amorphous InGaZnO4 with a low mass density of 4.75 g cm⁻³, Ga atom (bonded to 4 O; 2.76 Å from the defect) at an O vacancy holding two H (charge +2; as one H on metal and a hydroxyl; the missing O was bonded to 1 Ga and 2 Zn; nearest metals Ga at 1.8 Å, Zn at 2.5 Å, Zn at 2.8 Å, In at 3.1 Å and Ga at 3.7 Å)
functional: DFT (r2SCAN)
remark: not checked against measurements; a learned potential made the glass; without the cell's charged background, about 0.2 eV higher per unit of positive charge; with the core hole its sign may differ
initial-state Ga 1s core-level shift (CLS) from the mean Ga binding energy in the defect-free film: 0.20 eV
initial-state ΔBE(Ga 1s) vs. the same atom without the defect: 0.30 eV